Simulation summary

## Co2TlSe2(101) surface in I4/mmm, film thickness 10.9 Å
PBEsol+DMFT results
long-time d-shell moment in the paramagnet (maximum over sites): 0.512 Bohr magnetons
max. instantaneous d moment: 1.527 Bohr magnetons
quasiparticle mass enhancement: 1.605

## wurtz-stannite AgCd2GaS4, Ga-site Ti (Ti(Ga)), 1/4 substitution
PBEsol+DMFT results
long-time d-shell moment in the paramagnet (maximum over sites): 0.977 Bohr magnetons
max. instantaneous d moment: 1.498 Bohr magnetons

## V2IrTe6(100) surface in C2/m, film thickness 9.6 Å
PBEsol+DMFT results
long-time d-shell moment in the paramagnet (maximum over sites): 2.547 Bohr magnetons
max. instantaneous d moment: 2.883 Bohr magnetons

## K2RuOsO2Cl8 in P-1
PBEsol+DMFT results
long-time d-shell moment in the paramagnet (maximum over sites): 1.267 Bohr magnetons
max. instantaneous d moment: 1.908 Bohr magnetons

## MnSn2 in I4/mcm
PBEsol+DMFT results
long-time d-shell moment in the paramagnet (maximum over sites): 3.002 Bohr magnetons
max. instantaneous d moment: 3.287 Bohr magnetons

## Nb2GaC MAX phase
PBEsol+DMFT results
long-time d-shell moment in the paramagnet (maximum over sites): 0.060 Bohr magnetons
max. instantaneous d moment: 1.696 Bohr magnetons
quasiparticle mass enhancement: 1.078

## Fe4PdNi5 in Pmmm
PBEsol+DMFT results
long-time d-shell moment in the paramagnet (maximum over sites): 2.335 Bohr magnetons
max. instantaneous d moment: 2.638 Bohr magnetons

## Co5Pd(10-10) surface in P-3m1, film thickness 4.4 Å
PBEsol+DMFT results
long-time d-shell moment in the paramagnet (maximum over sites): 1.711 Bohr magnetons
max. instantaneous d moment: 1.913 Bohr magnetons
quasiparticle mass enhancement: 4.312

## VIr3 in Pm-3m, Ir-site Fe (Fe(Ir)), x_Fe = 8.33%
PBEsol+DMFT results
long-time d-shell moment in the paramagnet (maximum over sites): 0.974 Bohr magnetons
max. instantaneous d moment: 2.026 Bohr magnetons

## FeIr2Rh in I4/mmm
PBEsol+DMFT results
long-time d-shell moment in the paramagnet (maximum over sites): 1.934 Bohr magnetons
max. instantaneous d moment: 2.469 Bohr magnetons

## YBCO-124 (Ba2YCu4O8)
PBEsol+DMFT results
long-time d-shell moment in the paramagnet (maximum over sites): 0.481 Bohr magnetons
max. instantaneous d moment: 0.904 Bohr magnetons

## CaMgNi2In4 in Amm2
PBEsol+DMFT results
long-time d-shell moment in the paramagnet (maximum over sites): 0.037 Bohr magnetons
max. instantaneous d moment: 0.925 Bohr magnetons

## MgMn2Rh3 in P4/mmm
PBEsol+DMFT results
long-time d-shell moment in the paramagnet (maximum over sites): 3.792 Bohr magnetons
max. instantaneous d moment: 3.926 Bohr magnetons

## Ti2FeAl3 in P63/mmc
PBEsol+DMFT results
long-time d-shell moment in the paramagnet (maximum over sites): 0.557 Bohr magnetons
max. instantaneous d moment: 1.833 Bohr magnetons
quasiparticle mass enhancement: 1.384

## HfMn4Ga in F-43m, neutral Ga-on-Hf antisite defect (Ga(Hf)), 24-atom simulation cell
PBEsol+DMFT results
long-time d-shell moment in the paramagnet (maximum over sites): 1.180 Bohr magnetons
max. instantaneous d moment: 2.329 Bohr magnetons

## Cr8Co in I4/mmm
PBEsol+DMFT results
long-time d-shell moment in the paramagnet (maximum over sites): 0.768 Bohr magnetons
max. instantaneous d moment: 1.961 Bohr magnetons
quasiparticle mass enhancement: 1.601

## L12 Ni3Fe in Pm-3m, Ni-site Na (Na(Ni)), 1/24 substitution
PBEsol+DMFT results
long-time d-shell moment in the paramagnet (maximum over sites): 2.597 Bohr magnetons
max. instantaneous d moment: 2.785 Bohr magnetons

## Ga2Te5 in I4/m, Te-site Nb (Nb(Te)) (3-fold site), 1/20 substitution
PBEsol+DMFT results
long-time d-shell moment in the paramagnet (maximum over sites): 0.775 Bohr magnetons
max. instantaneous d moment: 1.827 Bohr magnetons

## LaMn3Ge2 in P63/mmc, Cu substituting for Mn (7-fold site), 16.7% Cu
PBEsol+DMFT results
long-time d-shell moment in the paramagnet (maximum over sites): 3.588 Bohr magnetons
max. instantaneous d moment: 3.726 Bohr magnetons

## TiTaO4 in Cmm2
PBEsol+DMFT results
long-time d-shell moment in the paramagnet (maximum over sites): 0.835 Bohr magnetons
max. instantaneous d moment: 1.370 Bohr magnetons

## Ni5GeS2 in I4/mmm, Br substituting for S, 1 in 8
PBEsol+DMFT results
long-time d-shell moment in the paramagnet (maximum over sites): 0.127 Bohr magnetons
max. instantaneous d moment: 1.037 Bohr magnetons

## scheelite-type CaMoO4 in I41/a, Ge substituting for O, 1 in 16
PBEsol+DMFT results
long-time d-shell moment in the paramagnet (maximum over sites): 0.158 Bohr magnetons
max. instantaneous d moment: 1.601 Bohr magnetons

## LaNiO2 in P4/mmm, Hf substituting for Ni, 1 in 8
PBEsol+DMFT results
long-time d-shell moment in the paramagnet (maximum over sites): 0.919 Bohr magnetons
max. instantaneous d moment: 1.099 Bohr magnetons

## ScTiCo2(110) surface in P4/mmm, film thickness 8.4 Å
PBEsol+DMFT results
long-time d-shell moment in the paramagnet (maximum over sites): 0.238 Bohr magnetons
max. instantaneous d moment: 1.645 Bohr magnetons
quasiparticle mass enhancement: 1.387